Computed values

crystal, system, functional, remark, result
N solutes at the symmetric Σ11 (113)[1-10] tilt boundary in fcc Ir, "solute in interstitial positions, 1.17 per nm² of boundary area", LAK + Landauer transport, the same calculation in r2SCAN missed its lab check on pure metals' clean boundaries; may not be converged, increase in resistance-area product over the clean boundary 0.035 fΩ m²; RA 0.333 fΩ m²; mean probability of electron backscattering at the interface 40.0 %; ballistic Landauer conductance per unit area 1.201 ×10¹⁵ S/m²
H at the symmetric Σ9 (114)[1-10] tilt GB in Mo (bcc), "solute in interstitial positions, 1.19 per nm² of boundary area", LAK + Landauer transport, the same calculation in r2SCAN missed its lab check on pure metals' clean boundaries, increase in resistance-area product over the clean boundary -0.031 fΩ m²; RA 0.925 fΩ m²; mean probability of electron backscattering at the interface 52.3 %; ballistic Landauer conductance per unit area 0.5651 ×10¹⁵ S/m²
O atom in an interstitial site of the asymmetric 86° (8 -9 1 5)/(4 -3 -1 -15) GB in hcp Ru, "number 74 of 143 candidate sites, most stable first, ranked by a machine-learned force field, solute areal density 0.97 nm⁻²", r2SCAN + Landauer transport, this method missed its lab check on pure metals' clean boundaries, increase in resistance-area product over the clean boundary 0.031 fΩ m²; RA 0.845 fΩ m²; 1 − T̄ for electrons incident from the (8 -9 1 5) grain (T̄ = mean transmission probability) 55.2 %; 1 − T̄ for electrons incident from the (4 -3 -1 -15) grain (T̄ = mean transmission probability) 61.0 %; ballistic Landauer conductance per unit area 0.6874 ×10¹⁵ S/m²
P solute at the Σ9 (221)[1-10] STGB in fcc Cu, "taking the place of copper atoms, 5.21 solute atoms per square nanometre", r2SCAN + Landauer transport, this method missed its lab check on pure metals' clean boundaries; may not be converged, increase in resistance-area product over the clean boundary 0.301 fΩ m²; RA 0.550 fΩ m²; mean probability of electron backscattering at the interface 38.5 %; ballistic Landauer conductance per unit area 0.6996 ×10¹⁵ S/m²
Mn substituting for Ni at the Σ5 (310)[001] symmetric tilt grain boundary in CsCl-type NiAl, 3.86 solute atoms per nm², LDA + Landauer transport, the same calculation in r2SCAN missed its lab check on pure metals' clean boundaries; what a magnetic solute adds depends strongly on the functional; may not be converged, increase in resistance-area product over the clean boundary 0.267 fΩ m²; RA 0.817 fΩ m²; mean probability of electron backscattering at the interface 45.1 %; ballistic Landauer conductance per unit area 0.5529 ×10¹⁵ S/m²
interstitial N at the Σ7 (321)[-111] symmetric tilt grain boundary in CsCl-type RuAl, 1.0 solutes per nm² of boundary, LAK + Landauer transport, the same calculation in r2SCAN missed its lab check on pure metals' clean boundaries; may not be converged, increase in resistance-area product over the clean boundary -0.080 fΩ m²; RA 1.10 fΩ m²; mean probability of electron backscattering at the interface 60.0 %; ballistic Landauer conductance per unit area 0.5459 ×10¹⁵ S/m²
L12 Al3Sc Σ5 (210)[001] symmetric tilt boundary with S replacing Al, 2.68 solutes per nm² of boundary, r2SCAN + Landauer transport, this method missed its lab check on pure metals' clean boundaries; the solute changed the boundary's structure; may not be converged, increase in resistance-area product over the clean boundary 0.52 fΩ m²; RA 2.06 fΩ m²; mean probability of electron backscattering at the interface 54.3 %; ballistic Landauer conductance per unit area 0.2635 ×10¹⁵ S/m²
MnP-type NiSi (110) twin boundary with Ag in place of Ni, 2.94 solutes per nm² of boundary, LAK + Landauer transport, the same calculation in r2SCAN missed its lab check on pure metals' clean boundaries; may not be converged, increase in resistance-area product over the clean boundary 0.030 fΩ m²; RA 1.21 fΩ m²; mean probability of electron backscattering at the interface 42.1 %; ballistic Landauer conductance per unit area 0.3469 ×10¹⁵ S/m²
O solutes at the symmetric Σ11 (113)[1-10] tilt boundary in fcc Rh, "solute in interstitial positions, 8.35 per nm² of boundary area", r2SCAN + Landauer transport, this method missed its lab check on pure metals' clean boundaries, increase in resistance-area product over the clean boundary 0.288 fΩ m²; RA 0.482 fΩ m²; mean probability of electron backscattering at the interface 53.1 %; ballistic Landauer conductance per unit area 1.102 ×10¹⁵ S/m²